Calculated properties

formula  symmetry  system  method  remark  result  measured
Ba4O2Br6  Cmc21  -  r2SCAN+rVV10  -  calculated Eg^dir 4.05 eV  -
Ba3SnN  Pm-3m  -  DFT (r2SCAN)  the magnetic order is undecided  total magnetic moment per atom 0.00 μB per atom  -
C5H4  C2/m  -  r2SCAN+rVV10  -  CBM effective mass 0.71 mₑ  -
SnF3  Fm-3m  -  hybrid DFT (HSE06)  -  calculated Eg 4.13 eV  -
Na4H4O  R3m  -  rev-vdW-DF2  -  total magnetic moment per atom 0.00 μB per atom  -
K2TeSe2  Cmc21  -  hybrid DFT (HSE06)  -  calculated Eg^dir 1.47 eV  -
Ge2P  F-43m  -  DFT (r2SCAN)  -  volume 21.9 Å³/atom  -
CuLi5I3Br3  P31m  -  r2SCAN+D4  -  volumetric mass density 3.59 g/cc; ΔE vs. competing phases 30 meV/atom  -
CdRh2Pr2  P4/mbm  -  r2SCAN+rVV10  -  spin polarization of the current (negative for minority spin) 0.0 %; √⟨v_F²⟩ 3.17 10⁵ m/s; lowest intraband plasma frequency over all polarization directions 2.18 eV; ρλ 21.7 10⁻¹⁶ Ω m²; ρλ along the best axis 13.3 10⁻¹⁶ Ω m²; resistivity scaling figure of merit ρ0 × λ (worst axis) 31.6 10⁻¹⁶ Ω m²  -
ZnMgO2  P-6m2  -  hybrid DFT (HSE06)  -  volume 11.2 Å³/atom  -
AgTaB2O6  R-3  -  DFT (r2SCAN)  -  enthalpy of formation -2.39 eV/atom  -
Ga2GeO5  C2/m  -  hybrid DFT (HSE06)  -  calculated Eg^dir 4.65 eV  -
RbAlTe2  I-42d  -  DFT (r2SCAN)  -  volumetric mass density 4.03 g/cc; cohesive energy per atom 3.16 eV/atom  -
Bi3O2SCl3  P4mm  -  hybrid DFT (HSE06)  -  calculated Eg^dir 1.52 eV  -
Zn3HgO4  C2  -  the Wannier-Mott model (on r2SCAN's masses and permittivity)  -  exciton radius in the hydrogenic Wannier-Mott model 11.3 Å; exciton binding energy Eb (Wannier–Mott model) 0.132 eV  -
SnCaF6  R-3  -  DFT (r2SCAN)  -  high-frequency dielectric constant ε∞ 1.92; frequency of the lowest Γ-point optical mode 71 cm-1; highest zone-centre phonon wavenumber with the longitudinal-optical (LO) correction 637 cm-1  -
La4Bi2O10SSe2  P1  -  DFT (r2SCAN)  -  volume 18.5 Å³/atom  -
Li3B7O12  P-1  -  hybrid DFT (HSE06)  -  calculated Eg 7.46 eV  -
Tl2Pd3S2  R-3m  -  DFT-PBEsol  -  PBEsol (∂P/∂T)_V at room temperature 3.81 MPa/K  -
CuTiSiAs  P4/nmm  -  DFT (r2SCAN)  -  electrical resistivity due to phonon scattering at room temperature in the direction of highest conductivity, calculated with r²SCAN 18.49 uOhm cm; resistivity ratio of the least conductive to the most conductive direction at the r2SCAN level 2.97; electrical resistivity due to phonon scattering at 77 K, calculated with Ziman's formula and the r2SCAN functional 2.07 uOhm cm; r2SCAN phonon-limited TCR at room temperature 0.41 % per K; Drude mean free time of electrons at room temperature from the r2SCAN functional 20.3 fs; Drude plasma frequency calculated with r2SCAN 3.18 eV  -
Sb2SeCl  R-3m  temperature: 900, doping: 20  a constant relaxation time in r2SCAN with spin-orbit coupling  -  CRTA Seebeck coefficient α at an n-type carrier density of 10²⁰ cm⁻³ and 900 K -70 μV K⁻¹; S (p-type, 10²⁰ cm⁻³, 900 K, constant τ) -28 μV K⁻¹  -
In4BaP  Cmcm  -  DFT (r2SCAN)  -  total magnetic moment per atom 0.00 μB per atom  -
GeSi  P63mc  temperature: 300, doping: 20  a relaxation time of 10 fs in r2SCAN with spin-orbit coupling  -  doping-optimized n-type power factor at room temperature for a 10 fs scattering time 28.5 μW/(cm K²); maximum p-type power factor at room temperature (τ = 10 fs) 4.3 μW/(cm K²)  -
NbKOCl4  C2  -  r2SCAN+rVV10  -  enthalpy of formation -2.11 eV/atom  -
ZnBaTe2O7  Ama2  -  DFT (r2SCAN)  -  enthalpy of formation -1.70 eV/atom  -
CuAcOS  Cmme  -  hybrid DFT (HSE06)  -  calculated Eg^dir 2.53 eV  -
Au3BaRb2Sb3  P63/mcm  -  r2SCAN+rVV10  -  enthalpy of formation -0.62 eV/atom  -
moschelite (HgI)  -  -  rev-vdW-DF2  -  total magnetic moment per atom 0.00 μB per atom  -
Cd2RbSbBr2  P-4m2  -  r2SCAN+rVV10  -  enthalpy of formation -0.87 eV/atom  -
AlLiTe2  I-42d  -  a calculation of effective masses (r2SCAN on HSE06's structure, without spin-orbit coupling)  -  minimum eigenvalue of the hole effective-mass tensor 0.62 mₑ; highest hole effective mass in any crystal direction 0.85 mₑ; splitting between the top two valence bands at the VBM 0.18 eV; smallest splitting between the lowest and next conduction bands near the conduction band minimum 0.13 eV; smallest r2SCAN-calculated vertical energy distance from the hole band to the next band near the VB edge 0.10 eV  -
fluorite-type HgF2  -  -  r2SCAN+rVV10  -  enthalpy of formation -1.65 eV/atom  formation enthalpy -1.4599 eV/atom (298 K)
Co6TiSc  Fm-3m  -  DFT (r2SCAN)  -  volume 12.2 Å³/atom  -